compound, system, theory, remark, result
amorphous InGaZnO4 with a low mass density of 5.53 g cm⁻³, "O atom (bonded to 2 In and 1 Ga at 1.82 to 2.20 Å), melt-quench model no. 1, without defects", LAK on r²SCAN geometries, such values missed their lab check; a learned potential made the glass, quadrupole coupling C_Q of ¹⁷O 4.28 MHz
amorphous In-Ga-O with In:Ga = 1:1, O atom (of those within 4 Å) whose 1s level changes most at an O vacancy (charge 0), r²SCAN with a full core hole, such values missed their lab check; a learned potential made the glass; some sites may ionize in a larger cell; some sites aren't minima in HSE06; some sites include a lasting rearrangement of the glass, "onset of the O K-edge absorption (where the cross-section reaches 0.25 Mb, with 1 eV broadening, calibrated to ZnO's measured peak, mean over 16 sites) 531.66 eV; onset of the O K-edge absorption (where the cross-section reaches 0.25 Mb, with 1 eV broadening, calibrated to ZnO's measured peak, lowest of 16 sites) 530.97 eV; onset of the O K-edge absorption (where the cross-section reaches 0.25 Mb, with 1 eV broadening, calibrated to ZnO's measured peak, highest of 16 sites) 533.12 eV; scatter (1σ) of the onset of the O K-edge absorption (over 16 sites) 0.64 eV; centroid of the O K-edge absorption (over 528 to 548 eV, with 1 eV broadening, calibrated to ZnO's measured peak, mean over 16 sites) 538.47 eV; centroid of the O K-edge absorption (over 528 to 548 eV, with 1 eV broadening, calibrated to ZnO's measured peak, lowest of 16 sites) 537.94 eV"
a-In2O3, "O atom (neighbours In at 2.06 Å (which has 6 O), In at 2.11 Å (6 O), In at 2.17 Å (5 O)), quenched structure 3, no defects, broadening of 1 eV, energy axis shifted so the ZnO peak matches experiment", LAK with a full core hole on r²SCAN geometries, not checked against measurements; a learned potential made the glass, peak cross-section of the O K-edge absorption (1st of 3 peaks) 1.01 Mb; peak cross-section of the O K-edge absorption (2nd of 3 peaks) 0.60 Mb; peak cross-section of the O K-edge absorption (3rd of 3 peaks) 0.64 Mb
"W (110), bare", "reaction [S]* + SiH3(NiPr2) → NiPr2* + [S]SiH3 (SiH3(NiPr2) = (diisopropylamino)silane) at a full inhibitor layer of butanethiol (bound by BuSH → C4H9* + S* + ½ H2; 2.7 per nm²), 1.48 nm² slab cell, gas phase at 10 Pa", transition-state theory on optB88-vdW//r²SCAN+rVV10, "not checked against measurements; from a constrained structure, not a true saddle; with estimated vibrations", log10 of the rate constant of the reaction from the adsorbed state in s⁻¹ (250 °C) -28.1
Cl-atom loss on electron ionization of gaseous RhFCl (products: RhF⁺ + Cl + 2 e⁻), -, B2GP-PLYP-D3(BJ)//ωB97X-D3(BJ), not checked against measurements, thermochemical threshold energy at 0 K 12.63 eV
the reaction Al(CH3)* → Al* + CH3* on Al/Rh-terminated RhAl(110), -, r²SCAN+rVV10//rev-vdW-DF2, this method puts whole depositions too far uphill, reaction energy (each species adsorbed separately) 0.90 eV
amorphous W65O35 (a-W65O35), structure obtained by quenching the liquid, r²SCAN on PBEsol geometries, "its elements have begun to separate, so it may depend on the cell's size; not fully relaxed; a learned potential made the glass", rough share of the projected density of states at the Fermi level (on W) 93 %; rough share of the projected density of states at the Fermi level (on O) 7 %
gas-phase dissociation C5F12⁻ (much stretched) → CF3CF2CFCF2CF3 + F⁻, parent molecule: perfluoropentane, ωB97M-V//ωB97X-D3(BJ), not checked against measurements, dissociation energy at 0 K 1.66 eV
4H-SiC, "F–B complex (FC–BC), lowest-energy structure taken separately for each charge", DD-r²SCAN, not checked against measurements, lowest principal value of the elastic dipole (positive if it expands the crystal) (charge 0) -2.7 eV; middle principal value of the elastic dipole (positive if it expands the crystal) (charge 0) 14.7 eV; highest principal value of the elastic dipole (positive if it expands the crystal) (charge 0) 27.1 eV
gas-phase reaction C2F5COF⁻ → CF3CFCFO⁻ + F, parent molecule: pentafluoropropionyl fluoride, ωB97M-V//ωB97X-D3(BJ), not checked against measurements, dissociation energy at 0 K 2.22 eV
non-crystalline In–Ga–Zn oxide with [In]:[Ga]:[Zn] = 3:1:2, "Zn atom (bonded to 4 O at 1.89 to 2.17 Å), melt-quench model no. 7, without defects", r2SCAN, such values missed their lab check; a learned potential made the glass, quadrupole coupling C_Q of ⁶⁷Zn -24.8 MHz; field-gradient asymmetry η 0.70
gas-phase reaction La(iPr)3 → LaH(iPr)2 + propene, -, CCSD(T)//PBE0-D3(BJ), not checked against measurements; the saddle lies below the separated products, activation enthalpy at 298 K (one step) 60.9 kJ/mol